When a (100) film of RbMgAgTe2 (about 9 Å thick, with Se for the outermost Te) is calculated with GAM, the electron affinity (EA) is 2.91 eV.
We ran HSE06 hybrid DFT on the (100) surface of AuTlS2 (P4/mbm) (3.7 Å film) and found that its electron affinity (EA) is 4.40 eV.
We ran HSE06 hybrid DFT on the CdHgSSe(11-20) surface (P3m1) (thickness t = 4.2 Å) and found that its electron affinity (EA) is 3.59 eV.
When the SnSiGe₂(010) surface (Pmc2₁) (hydrogen-terminated film, 7.1 Å thick) is calculated with DFT (PBEsol), the electron affinity (EA) is 3.78 eV.
We ran DFT-LDA on the (010) surface of Ti2N2O (Cmc21) (12.0 Å film) and found that its electron affinity (EA) is 3.06 eV.
We ran r2SCAN meta-GGA on the CeIrSb(010) surface (Pnma) (thickness t = 6.8 Å) and found that its electron affinity (EA) is 3.48 eV.
We ran WC on the SrSnS₂(010) surface (Pmn2₁) (thickness t = 11.8 Å) and found that its electron affinity (EA) is 2.03 eV.
We ran HSE03 on an ultrathin sheet of BiSbTe₃ (R3m) (2L) (remark: doubtful) and found that its electron affinity (EA) is 4.42 eV.
We ran HISS on the (110) surface of Pb4CdS5 (I4) (6.5 Å film) and found that its electron affinity (EA) is 2.64 eV.
We ran HSE06 hybrid DFT on the CsNaSb(100) surface (I4/mmm) (thickness t = 5.5 Å) (remark: doubtful: this k-mesh is coarse for a metal) and found that its electron affinity (EA) is 1.40 eV.
When the (110) surface of Ba2PN3 (Cmcm) (10.9 Å film) is calculated with HSE06 hybrid DFT, the electron affinity (EA) is 1.25 eV.
When the (11-20) surface of Hg2ZnSe3 (P3m1) (10.5 Å film) is calculated with HSE06 hybrid DFT, the electron affinity (EA) is 4.50 eV.
When the rutile hafnia(001) surface (thickness t = 6.4 Å) is calculated with HSE06@PBE, the electron affinity (EA) is 1.85 eV. Measurements on HfO2 (phase not stated) find an electron affinity of 2.5 eV.
When Sb_Nb in a sheet of niobium oxide dibromide (1 out of 8) is calculated with DFT (PBEsol), the electron affinity (EA) is 4.96 eV.
When the Hf₂TiSiC₄(11-20) surface (P3m1) (thickness t = 6.8 Å) is calculated with HISS, the electron affinity (EA) is 2.38 eV.
When the (010) surface of In2AlP3 (Cmc21) (10.5 Å film) is calculated with HSE06 hybrid DFT, the electron affinity (EA) is 3.61 eV.